Calculated properties

* alpha-Ge, substitutional cadmium impurity (Cd_Ge), at the measured lattice, charge -1, spin 1/2, about Cs symmetry, nucleus: Ge with 3 Ge at 2.42 to 2.43 Å and 1 Cd at 2.58 Å, with the most spin: PBEsol on HSE06 geometries (remark: probably depends on the cell's size; sensitive to the k-mesh; the isotropic part lacks core polarization) isotropic ⁷³Ge hyperfine constant -19.1 MHz, anisotropic ⁷³Ge hyperfine coupling constant b (A∥ = a + 2b) -7.02 MHz
* amorphous oxide with a metal composition of In:Ga:Zn = 1:3:2, O atom (bonded to 2 Ga and 1 Zn; 2.63 Å from the defect) at an O vacancy with one H 2.1 Å away (charge -1; as H on metal; the missing O was bonded to 1 In, 1 Ga and 1 Zn; the metals nearest to the vacant site are Zn at 1.5 Å, Ga at 1.6 Å, In at 2.4 Å, Ga at 3.1 Å and Zn at 3.3 Å): r²SCAN (remark: such values missed their lab check; a learned potential made the glass; the structure isn't a minimum in HSE06; metals trap two of the electrons, and in HSE06 such forms are almost never as stable as charge +1) ¹⁷O quadrupolar coupling constant C_Q 4.15 MHz, quadrupolar asymmetry parameter ηQ 0.64
* a C vacancy near the interface of Al2O3 on 4H-SiC(0001), 5.9 Å into the 4H-SiC from interface 2, the C face, (000-1), of 4H-SiC against Al2O3, at a site bonded to 4 Si, Fermi level at the VBM of 4H-SiC, against graphite: r²SCAN (remark: one site in one model; not checked against measurements) defect formation energy in charge state +2 2.36 eV, defect formation energy in charge state +1 3.51 eV, defect formation energy in charge state 0 4.90 eV, defect formation energy in charge state -1 7.26 eV, defect formation energy in charge state -2 9.65 eV
* amorphous In-Ga-Zn oxide (In:Ga:Zn = 5:1:3), interstitial H (charge -1; with two electrons trapped on metals): r²SCAN (remark: not checked against measurements; a learned potential made the glass; without the cell's charged background, about 0.2 eV higher per unit of positive charge; with the core hole its sign may differ; most sites may ionize in a larger cell; some sites aren't minima in HSE06; most sites include a lasting rearrangement of the glass; most sites are probably less stable than at charge +1) initial-state O 1s binding energy shift (averaged over non-hydroxyl O within 4 Å of the defect, relative to the same atoms in the defect-free structure, mean of 26 sites) -0.03 eV, minimum over 26 defect sites of the mean initial-state O 1s core-level binding-energy shift of non-hydroxyl O atoms within 4 Å of the defect, relative to the same atoms without the defect -0.20 eV, defect-induced change in the average initial-state 1s binding energy of the same non-hydroxyl oxygen atoms within 4 Å of the defect (maximum across 26 sites) 0.17 eV
* Si(111) surface with each outermost Si atom capped by one H atom, surface Si atom (bonded to H and 3 Si; 0.9 Å below the adsorbate-free surface's top heavy atom) beside reacted SOCl2 (split into ClOS (on Si) and Cl (on Si)), at a coverage of 0.87/nm²: r²SCAN on r²SCAN+rVV10 geometries (remark: other products may be lower) Bader effective charge of silicon in the ground state 0.50 e, Bader charge on Si in the core-hole state, including the charge of the hole -0.85 e
* RhF6 adsorbed on Rh(111) precovered with 9.9 F per nm², 1.01 nm² cell: rev-vdW-DF2 (remark: this method missed its lab check on clean surfaces) adsorption energy E_ads (negative = bound) -2.54 eV, adsorption energy difference from the bare surface (positive if weaker) 1.54 eV
* the aqueous cleavage of the Si-H bond of SiH(GeH3)F-H (a cluster model of SiGe) by OH⁻, 3 further explicit waters, etchant at 1 mol/L, associative path: PBE0-D3(BJ)/SMD//B3LYP-D4 (remark: this method missed its lab check; the change with temperature is unreliable; rough, as its top isn't a saddle) log10 of the pseudo-first-order Eyring rate constant per bond in s⁻¹ at 80 °C and 1 mol/L etchant 6.7
* BiSbTe₃ [P2/m], rhodium-on-bismuth substitution (Rh_Bi), ordered alloy: HSE nearest-neighbour distance dNN of Rh (neighbour: Te), charge 0 2.67 Å, displacement of Rh from the lattice site in charge state 0 0.34 Å
* SiO₂ on the {0001} faces of 4H-SiC (structural model 3), Si atom (bonded to 1 H at 1.81 Å and 3 C at 1.84 to 1.86 Å; bonded to the added H; 5.9 Å into the 4H-SiC from the interface at the Si face (0001) of 4H-SiC) at interstitial H (charge +1; 4.5 Å into the 4H-SiC from the interface at the Si face (0001) of 4H-SiC) in a stack: PBEsol ΔSCF on HSE06 geometries (remark: atoms' shifts narrowly missed their lab check; one small model of the interface; the frozen core made Si's shifts 12% too large in test molecules) EB(Si 2p, with defect) − EB(Si 2p, same atom without defect) 0.99 eV, Si 2p initial-state shift referenced to the same atom without the defect 1.06 eV, final-state component of the Si 2p CLS vs. the same atom in the defect-free cell -0.07 eV
* gaseous SiH2(SiMe3), name: dihydrido(trimethylsilyl)silicon: G0W0@ωB97X-D3(BJ)//ωB97X-D3(BJ) (remark: not checked against measurements) EB of occupied level 13 (numbered from the HOMO, degenerate levels grouped) 23.1 eV
* gas-phase abstraction Al(CH₃CH(CH₃)O)(CH₃)₂ + CF₃ → Al(CH₃CH(CH₂)O)(CH₃)₂ + CHF₃: r²SCAN-D4//ωB97X-D3(BJ) (remark: the same calculation in ωB97M-V missed its lab check on activation energies) H(TS) − H(separated reactants) at 298 K on the doublet (S = 1/2) surface 8.8 kJ mol⁻¹
* amorphous ternary oxide containing gallium and zinc in a mole ratio of 1 to 1, O atom (bonded to 2 Ga and 1 Zn at 1.82 to 1.93 Å), defect-free quenched configuration #5: r²SCAN (remark: such values missed their lab check; a learned potential made the glass; the sign means little, as η is near 1) ¹⁷O quadrupolar coupling constant C_Q 4.75 MHz, quadrupolar asymmetry parameter ηQ 0.95
* monoclinic HfO2 [P21/c], F on O's site next to In on Hf's site, charge +1, spin 1/2, on the O site with 3 Hf at a mean 2.08 Å, about C1 symmetry, nucleus: O with 2 Hf at 2.14 to 2.26 Å and 1 In at 2.20 Å, with the most spin: r²SCAN on HSE06 geometries CQ(¹⁷O) -11.3 MHz, Voronoi spin population of the atom 0.695 electrons
* rutile O₂Sn, palladium-on-tin substitution (Pd_Sn), net magnetization 0 μB (q = 0), 1 μB (q = -1): r²SCAN (remark: one charge would lose its carrier to a band; such barriers missed their lab check, and real ones can be far lower) classical electron trapping barrier from configuration-coordinate potential energy curves, defect charge 0 before capture 0.47 eV, classical thermal barrier for hole capture from the 1D configuration-coordinate model, starting charge state -1 0.46 eV
* PSG with a 1:8 P:Si atomic ratio (modeled as Si₃₂P₄O₇₄), reaction P-O + CH3OH → P-OCH3 + H-O of one molecule with one P-O bond, one typical site, d(P–O) = 1.56 Å, ∠P–O–Si = 124°, attacked P coordination 4 O, leaving O coordination 1 P + 1 Si: r²SCAN+rVV10 (remark: the glass is a bond-switching model; the search may have missed a lower form) ZPE correction to the reaction energy (from the gas-phase molecule and pristine glass) 0.06 eV
* baddeleyite (O₂Zr), niobium–chlorine defect pair (Nb_Zr–Cl_O), most stable geometry for each charge state: r²SCAN (remark: the supercell may bias an open shell's anisotropy; not checked against measurements) sensitivity of the defect formation energy to biaxial tensile strain in the (001) plane, charge state +1, electron chemical potential at the VBM -175 meV/%, dE_f/dε (uniaxial stress ∥ [100], tensile ε > 0, q = +1, EF = E_VBM) 36 meV/%
* monolayer-H-covered 4H-SiC(0001̄), one H per top-layer C atom, etch step (*Si)3CH + Cl(g) → (*Si)3C• + HCl(g) (Cl• taking H), surface unit cell of 0.98 nm²: r²SCAN+rVV10 (remark: not checked against measurements; on the hexagonally stacked one of this polytype's two terraces; without the halogen atom's spin-orbit coupling) ΔEr from isolated reactants to desorbed products -0.21 eV
* the reaction HCOOH* → CHOH* + O* on Ru(0001) precovered with 1.9 (MeCp) per nm², 1.59 nm² cell: harmonic transition-state theory on RPBE//rev-vdW-DF2 (remark: any barrier to entering the layer is left out) log10 γ (reaction probability per gas-phase collision with the surface, no blocking by the layer, 300 °C) -12.6
* dissociation of adsorbed SiH₃N(CH₃)₂ into SiH₂N(CH₃)₂* and H* on Si-terminated Mo₃Si(110) bearing 3.7 N(CH₃)₂ per nm², 1.35 nm² surface supercell: rev-vdW-DF2 (remark: the layer rearranges into a higher form than its reference, and a lower one may exist; the search may have missed a lower arrangement of the layer) breaking Si-H bond distance at the TS 2.43 Å, magnitude of the TS imaginary frequency with the slab atoms held fixed 315 cm^-1, Bader charge on the adsorbate in the transition state (net) -0.56 e, ZPE(TS) − ZPE(reactant state) -0.08 eV
* gaseous In(SiMe3)Cl2, name: dichloro(trimethylsilyl)indium: binary-encounter-Bethe (BEB) theory on G0W0 levels//ωB97X-D3(BJ) (remark: this method missed its lab check) peak electron-impact TICS 24.0 Å²
* amorphous ternary oxide containing indium and gallium in a mole ratio of 1 to 5, O atom (bonded to 2 Ga at 1.79 Å), defect-free quenched configuration #3: HSE06 on r²SCAN geometries (remark: such values missed their lab check; a learned potential made the glass) ¹⁷O quadrupolar coupling constant C_Q 5.57 MHz
* MoN [Pnma], O trapped at a vacancy of N, O next to 6 Mo and 3 N, including the vacancy's formation, O taken from H2O with release of H2, removed N referred to the pure element: r²SCAN+rVV10 on rescaled r²SCAN geometries (remark: not checked against measurements; the defect's cell may have distorted, which slightly raises its energy) solution energy without ZPE correction 1.11 eV, ΔE_sol (with r2SCAN ZPE correction) 0.87 eV
* Ir₃Ta [Pm3̄m], mode I cleavage on (100), L12, cleavage-plane spacing 1.95 Å, Ir+Ta-terminated on one side and Ir-terminated on the other: RPBE on rescaled r²SCAN geometries (remark: not checked against measurements) relaxed cleavage energy (sum over both faces, 1×1 cell) 6.08 J m-2, unrelaxed cleavage energy (total for both faces) 6.34 J m-2, maximum traction under rigid separation (estimated at the r2SCAN peak-traction opening) 44.2 GPa
* SiH3 adsorbed on Ni/Si-terminated NiSi(111) precovered with 1.3 iPr-amd per nm², 1.54 nm² cell, iPr-amd: N,N'-diisopropylacetamidinate: r²SCAN+rVV10//rev-vdW-DF2 (remark: the same calculation in rev-vdW-DF2 missed its lab check on clean surfaces; the clean surface's cell may differ in width) adsorption energy difference from the bare surface (positive if weaker) 0.11 eV